SnBi₂Se₂Te₂ (R3m)
functional: rVV10
ΔE_f: -0.30 eV/atom

InGa4BSb6 (P3m1)
functional: DFT (PBEsol)
V/N: 27.7 A^3/atom

FeAlGe (P4/nmm), +4.5% [110]/[001] shear strain
functional: DFT (PBEsol)
remark: without LO-TO splitting
highest optical phonon frequency at Γ: 358 cm-1

Mg₂HgZnSe₄ (P-4m2)
functional: r2SCAN meta-GGA
electron effective mass m*: 0.15 m_e